First-principles data

[PET-MAD-S 1.6 (machine-learned potential)] Ba4Se3Te (Pmmm, orthorhombic): formation energy = -2.34 eV/atom
[RPA@r²SCAN] Li5CuO4 (C2/m): formation energy = -1.74 eV/atom
[PET-MAD-S 1.6 (machine-learned potential)] CdMgF4 (I41md, tetragonal): formation energy = -3.14 eV/atom
[HSE06] TaHfCo4Si4 (Cmmm, orthorhombic): formation energy = -0.48 eV/atom
[HSE06] NaBHfO4 (I-4, tetragonal): formation energy = -2.73 eV/atom
[r²SCAN+rVV10] PbCa4Te5 (I4/mmm, tetragonal): formation energy = -1.63 eV/atom
[PBEsol] RhVTaTi (F-43m, cubic): formation energy = -0.34 eV/atom
[r²SCAN+SOC] Ca2Sn3Al (Cm): formation energy = -0.43 eV/atom
[PET-OMat-S (machine-learned potential)] Zr4SiSn (I422): formation energy = -0.57 eV/atom
[SevenNet-0 (machine-learned potential)] ErMg3 (Fm-3m, cubic): formation energy = -0.05 eV/atom
[SOGGA] Cd2Au2La (I4/mmm, tetragonal): formation energy = -0.50 eV/atom
[PET-OMAD-S (machine-learned potential)] In2AuBi3 (Cm): formation energy = 0.01 eV/atom
[vdW-DF2] SnHfSe4 (P2/m, monoclinic): formation energy = -0.76 eV/atom
[BEEF-vdW] TiZr2Te6 (R-3, rhombohedral): formation energy = -0.79 eV/atom
[LDA] Nb4B2SnS (P-6m2, hexagonal): formation energy = -0.77 eV/atom
[LDA] Mg5O2Te3 (I-4m2, tetragonal) (remark: doubtful: it includes the strain energy of another functional's geometry): formation energy = -1.48 eV/atom
[r²SCAN+rVV10+SOC] Ag2PSe4 (I-42m, tetragonal): formation energy = -0.05 eV/atom
[r2SCAN] Al5PtIn (P4/mmm, tetragonal): formation energy = -0.26 eV/atom
[r²SCAN+rVV10] In2HgSe2Te2 (C2, monoclinic): formation energy = -0.47 eV/atom
[HSE06] A15 SnZr3: formation energy = -0.38 eV/atom
[LDA] Ni2AuW (I-4m2, tetragonal): formation energy = 0.13 eV/atom
[SevenNet-l3i5+D3(BJ) (machine-learned potential)] ZnSr4S5 (I4/mmm, tetragonal): formation energy = -1.88 eV/atom
[PET-OMAD-S+D3(BJ) (machine-learned potential)] Pt3HfS3Se5 (Pm, monoclinic) (remark: doubtful: it relaxed to a cell whose proportions differ from the given one's by over 8%): formation energy = -0.64 eV/atom
[r2SCAN] W3Ti2TaC3 (P3m1, trigonal): formation energy = -0.48 eV/atom
[LDA] TaWMo2P4 (Fmm2): formation energy = -0.76 eV/atom
[PBEsol] HfCaO3 (R3c, rhombohedral) (remark: doubtful: two programs disagree under PBEsol): formation energy = -3.42 eV/atom [expt.: HfCaO3 (Pnma): formation enthalpy = -3.755 eV/atom (298 K)]
[PET-OMat-S (machine-learned potential)] BaGa4Al3 (P4/mmm): formation energy = -0.22 eV/atom
[OFR2] SnPt2Sr2 (Immm, orthorhombic) (remark: doubtful: it includes the strain energy of another functional's geometry): formation energy = -0.86 eV/atom
[HSE06] PbGeSi2O8 (Immm): formation energy = -1.86 eV/atom
[HSE06+D3(BJ)] CdSbI (P21/m, monoclinic): formation energy = -0.45 eV/atom
[PET-MAD-S 1.6 (machine-learned potential)] La2SrSe4 (Fd-3m, cubic): formation energy = -2.24 eV/atom
[MS1] Ga2PdRu (P4/mmm, tetragonal): formation energy = -0.56 eV/atom